Calculated properties

With rev-vdW-DF2, we obtain for a bilayer of α-In2Se3 (fourfold side up) on α-In2Se3 (fourfold side down) sliding from AbBcA BaCcB to AbBcA CbAaC stacking (at -4% biaxial strain, sites lettered from the bottom, anions in capitals) (remark: not checked against measurements; a layer's own planes slip at some shifts, so it may keep its form only by symmetry) a lattice constant (fixed at the monolayer value under this strain) of 3.894 Å, a change in the electrostatic potential offset (upper vacuum plateau minus lower) of -43.6 mV and a switchable out-of-plane polarization P_2D (half the absolute change in dipole per area) of 0.193 pC/m.
With LDA, we obtain for wurtzite GaN co-doped with Ca (33.3% of cation sites) and Ta (16.7% of cation sites) (stress-free, single Ga24Ca16Ta8N48 special quasirandom structure, lowest-barrier path found without constraints for polarization reversal in 48 formula units) (remark: not checked against measurements) an energy barrier for polarization reversal of 36.8 meV per formula unit.
Calculations on the reaction Mo(C6H6)* + H2 → MoH(C6H6)* + H* (with that H on an atom that held the fragment, with further changes of bonds) on amorphous Si3N4 with 4.3 NH2 and 4.3 NH per nm², carrying the product of Mo(C6H6)2 → Mo(C6H6)* + C6H6 (1.16 nm² cell, gas at 10 Pa) with transition-state theory on r2SCAN+rVV10 (remark: not checked against measurements; a lower path may exist; its edge-sharing tetrahedra may be unusually reactive; one patch of a glass that a learned potential made; other bonds change too; the precursor's own reaction is doubtful; the slab has a lower form) yield a log10(k_rev/s⁻¹) at 250 °C of 1.3.
Calculations on an O atom (bonded to 1 Ga and 2 Zn at 1.83 to 1.92 Å) in InGaZnO4 with an amorphous structure (defect-free, melt-quenched sample 3) with HSE06 on r2SCAN geometries (remark: such values missed their lab check; a learned potential made the glass) yield a ¹⁷O quadrupole coupling constant (C_Q) of 5.98 MHz.
With HISS + transition-state theory with a kT/h prefactor, we obtain for Si_2O≡Si dangling bond near the Si(001)/Al2O3 interface (0.6 Å into the Si from interface 1, the upper (001) face of Si against Al2O3, total charge 0, reaction: Si-H + H2O → Si-OH + H2) (remark: one path at one site in one model; not checked against measurements) a log10(kf/s⁻¹) with zero-point energy correction at 125 °C of -4.1, a log10(kf/s⁻¹) with zero-point energy correction at 400 °C of 3.1, a log10 kr (s⁻¹, ZPE-corrected, T = 125 °C) of -4.7 and a log10 kr (s⁻¹, ZPE-corrected, T = 400 °C) of 2.7.
With B2GP-PLYP-D3(BJ)//ωB97X-D3(BJ), we obtain for the gas-phase dissociative ionization e⁻ + TeH(NHMe) → Te(NHMe)⁺ + H + 2 e⁻ (remark: not checked against measurements; a ground state's spin is unsure) a 0 K thermochemical threshold energy of 10.16 eV.
With LAK with a full core hole on r2SCAN geometries, we obtain for an O atom (neighbours Ga at 1.86 Å (which has 4 O), Zn at 1.96 Å (4 O), In at 2.08 Å (6 O)) in a-InGaZnO (In:Ga:Zn = 1:1:2) (quenched configuration 4, free of defects, after an energy-lowering rearrangement, broadening width 1 eV, measured ZnO peak used as the energy calibration standard) (remark: not checked against measurements; a learned potential made the glass) a height of the only peak in the O K-edge absorption cross-section of 0.96 Mb.
Calculations on the polar dissociation of an isolated SiH3(NC4H8) molecule to SiH2(NC4H8)⁺ and H⁻ by electron impact (ligand: pyrrolidino) with PBE0-D3(BJ)//ωB97X-D3(BJ) (remark: not checked against measurements) yield a 0 K thermochemical threshold energy of 9.22 eV.
Calculations on a slab model of the monoclinic HfO2 (-101) surface (P21/c, free-standing, 8 cation layers) (1 O replaced by 2 Cl apiece on each surface per 35 Å² cell) with r2SCAN+rVV10 (remark: not checked against measurements) yield a deviation of the cation interplanar spacing d_1,2 from its bulk value (planes indexed from the surface, averaged over the two film surfaces) of -5.2 %, a deviation of the cation interplanar spacing d_2,3 from its bulk value (planes indexed from the surface, averaged over the two film surfaces) of 4.0 %, a deviation of the cation interplanar spacing d_3,4 from its bulk value (planes indexed from the surface, averaged over the two film surfaces) of 0.0 % and a deviation of the cation interplanar spacing d_4,5 from its bulk value (planes indexed from the surface, averaged over the two film surfaces) of 0.2 %.
Calculations on Ge_2O≡Ge dangling bond near the Ge(001)/Al2O3 interface (0.3 Å into the Ge from interface 2, the lower (001) face of Ge against Al2O3, total charge 0, reaction: Ge• + HF → Ge-F + H) with HSE06 (remark: one path at one site in one model; the released atom ends up bonded, not free; not checked against measurements) yield a transition-state energy relative to the isolated neutral dangling bond and gas-phase HF of 0.21 eV, a FS energy referenced to the separated reactants, neutral dangling bond and gas-phase HF of 0.00 eV and a reaction energy from isolated reactants to isolated products of 1.83 eV.
Calculations on the gas-phase ion-pair formation e⁻ + SnMe(OH)2 → Sn(OH)2⁻ + CH3⁺ + e⁻ with ωB97M-V//ωB97X-D3(BJ) (remark: not checked against measurements) yield a 0 K thermochemical threshold energy of 10.01 eV.
With RPBE ΔSCF on r2SCAN+rVV10 geometries, we obtain for an O atom (bonded to C, and to Rh of the surface) of intact adsorbed acetic acid on bare Rh(111) (coverage 1.01 per nm²) (remark: not checked against measurements) an O 1s BE shift (after adding the work function of the surface without adsorbates, reference: O attached to C in AcOH vapor) of -1.07 eV.